r²SCAN+rVV10 predicts that the ZrO₂ (110) (polar orthorhombic hafnia type)/Cr (110) interface (remark: this method failed a lab check: a work of adhesion's change between two substrates) has a work of separation of 2.23 J/m², a work of adhesion (at most twice the metal's surface energy) of 2.23 J/m² and a contact angle of 107 degrees.
r²SCAN+rVV10 gives GdInO₃ (11-20) [P6₃cm] covered by TaIrTe₄ (001) [Pmn2₁] (remark: this method failed a lab check: work of separation) a work of separation of 0.556 J/m².